Calculated properties

* LiCrSe2 (R3m): r²SCAN+rVV10 volume per atom 19.8 Å³/atom